| formula | system | theory | remark | number of contacts from film Ti to electrode Ir, normalized by interface area [per nm²] | shortest Ti(film)–Ir(electrode) distance [Å] | average Ti(film)–Ir(electrode) contact distance [Å] |
|---|---|---|---|---|---|---|
| a shorted capacitor of tetragonal (P4mm) PbZr0.5Ti0.5O3 (001) between Ir(001) electrodes | 17 cation planes thick, ending in (Zr,Ti)O2, ordered alloy, fcc Ir strained to fit the film, abrupt single-domain model, at the interface that the polarization points away from | r2SCAN+rVV10 | not checked against measurements | 12.6 | 3.10 | 3.10 |